Simulation summary

When Zr(NMe2)4 adsorbed on dried amorphous SiO2, with strained, exposed Si and 1.4 free OH per nm² (molecular adsorption, coverage 0.69 nm⁻²) is calculated with rev-vdW-DF2//r2SCAN+rVV10 (remark: the same calculation in r2SCAN+rVV10 missed its lab check; one small patch, and a learned potential made the glass; the surface is metastable, as it has a lower form), the E_ads (negative for stable adsorption) is -3.54 eV.

When atomic Cl adsorbed on fluorinated hexagonal La2O3(0001), with 15.0 F per nm² (coverage 0.83 per nm²) is calculated with rev-vdW-DF2//r2SCAN+rVV10 (remark: not checked against measurements; one of several forms of this termination; the surface is metastable, as it has a lower form), the E_ads (negative for stable adsorption) is -1.36 eV and the adsorption energy with respect to 1/2 Cl2(g) is 0.06 eV.

When NH3/Si(100)-(2×1)-Cl (one Cl bonded to each dimer atom) (molecular adsorption, coverage 0.85 nm⁻²) is calculated with HSE06-D3//r2SCAN+rVV10 (remark: not checked against measurements), the E_ads (negative for stable adsorption) is -0.26 eV.

We ran rev-vdW-DF2//r2SCAN+rVV10 on RuO4 on non-crystalline Al2O3 with 7.2 F per nm² (molecular adsorption, coverage 0.90 nm⁻²) (remark: not checked against measurements; one small patch, and a learned potential made the glass; the surface is metastable, as it has a lower form) and found that its E_ads (negative for stable adsorption) is -0.75 eV.

When WF6 adsorbed on the clean m-HfO2(-111) surface (molecular adsorption, coverage 0.76 nm⁻²) is calculated with RPA+rSE@PBEsol//r2SCAN+rVV10 (remark: not checked against measurements; at best metastable, as a reacted form is lower in r2SCAN+rVV10), the E_ads (negative for stable adsorption) is -2.40 eV.

We ran r2SCAN+rVV10 on Si(nPr)Cl3 adsorbed on hydroxylated anatase TiO2(001), with 4.7 terminal OH per nm² (molecular adsorption, coverage 0.78 nm⁻²) (remark: not checked against measurements; the real surface's reconstruction is left out) and found that its E_ads (negative for stable adsorption) is -0.83 eV.

When ZrCp2Me2 adsorbed on bare Cu(111) (molecular adsorption, coverage 1.14 nm⁻²) is calculated with vdW-DF2 (remark: the same calculation in r2SCAN+rVV10 missed its lab check), the E_ads (negative for stable adsorption) is -0.61 eV.

When BBr3 on Mo(110) is calculated with r2SCAN+rVV10//rev-vdW-DF2 (remark: the same calculation in rev-vdW-DF2 missed its lab check; some starts fell apart, so it may be short-lived), the adsorption energy (negative values indicate binding) is -0.96 eV and the formation energy taking HBr(g), BH3(g) and H2(g) as reference states is -3.05 eV.

When C2H4 on the bare (110) surface of rutile SnO2 (molecular adsorption, coverage 0.78 nm⁻²) is calculated with RPBE-D3//r2SCAN+rVV10 (remark: depends on the slab's thickness), the E_ads (negative for stable adsorption) is -1.21 eV.

We ran RPBE//rev-vdW-DF2 on AlF3 adsorbed on Ru(0001) (remark: the same calculation in rev-vdW-DF2 missed its lab check) and found that its adsorption energy (negative values indicate binding) is -0.83 eV and its formation energy with Al(s), HF(g) and H2(g) as reference states is -4.34 eV.

When HfCl4 adsorbed on the (10-10) face of β-Si3N4 carrying 4.5 × 10¹⁴ cm⁻² NH2 and 4.5 × 10¹⁴ cm⁻² NH (molecular adsorption, coverage 0.76 nm⁻²) is calculated with RPBE-D3//r2SCAN+rVV10 (remark: not checked against measurements), the E_ads (negative for stable adsorption) is -1.84 eV.